Computed values

With DFT (PBEsol), we obtain for Co4WNb (F-43m) a near-Fermi-level density of states (DOS, window half-width ≈ 0.2 eV) of 1.683 states/eV per atom, a spin polarization ratio near the Fermi energy of -6.83 % and a maximum atom-resolved spin moment of 0.183 μ_B.
With DFT (PBEsol), we obtain for yttrium antimonide (YSb) (P63/mmc) a near-Fermi-level density of states (DOS, window half-width ≈ 0.2 eV) of 0.207 states/eV per atom, a Fermi-surface average of vF of 5.218 10⁵ m/s, a Hill-averaged shear modulus GH of 36.72 GPa, an aggregate Young's modulus Y (VRH) of 92.38 GPa, an energy relative to the rock-salt phase of 82.18 meV/atom and a ν (Hill average) of 0.258.
Calculations on In2NSb (P-4m2) with DFT-LDA (remark: doubtful) yield a near-Fermi-level density of states (DOS, window half-width ≈ 0.2 eV) of 0.417 states/eV per atom.
With rev-vdW-DF2, we obtain for ordered Ta0.5Nb0.5C (R-3m) a near-Fermi-level density of states (DOS, window half-width ≈ 0.2 eV) of 0.350 states/eV per atom and a Fermi-surface average of vF of 7.293 10⁵ m/s.
With DFT (PBEsol), we obtain for CuAl2-type dimolybdenum boride (+2% biaxial strain in the (001) plane, other dimensions held) a near-Fermi-level density of states (DOS, window half-width ≈ 0.2 eV) of 0.756 states/eV per atom, a strain-induced change in total energy of 19.62 meV/atom and an average in-plane normal stress (+ tensile, − compressive) of 12.90 GPa.
With DFT (PBEsol), we obtain for β-molybdenum digermanide (I4/mmm) (+0.5% biaxial strain in the (001) plane) a near-Fermi-level density of states (DOS, window half-width ≈ 0.2 eV) of 0.226 states/eV per atom, a Fermi-surface average of vF of 3.954 10⁵ m/s, a strain-induced change in total energy of 0.848 meV/atom and an average in-plane normal stress (+ tensile, − compressive) of 1.999 GPa.
Calculations on copper monoselenide (CuSe) (P4/nmm) with DFT-LDA yield a near-Fermi-level density of states (DOS, window half-width ≈ 0.2 eV) of 0.648 states/eV per atom.
Calculations on In3Au2Pd (R3m) (at 2 GPa) with DFT (PBE) yield a near-Fermi-level density of states (DOS, window half-width ≈ 0.2 eV) of 0.410 states/eV per atom.